Ti substituting for Co at the coincidence interface of B20 CoSi(001) with O-terminated α-quartz SiO2(0001), one solute atom per 1.54 nm², matched at 8:7 surface cells, rotated by 0°, SiO2 strained by 2.9% and 1.8% / DFT-r2SCAN (remark: not checked against measurements; an idealized interface, with no sites tried inside the SiO2; the partner has distorted; r2SCAN probably overstates its magnetism; the host has moments that may be an artifact; the interface was relaxed in a higher electronic state; the conductor would break within itself first; the fracture surfaces are metastable; the bare oxygen-rich face may have a lower form) / free-surface segregation energy from a substitutional site in bulk CoSi (negative if bound), solute on the CoSi fracture surface: -2.61 eV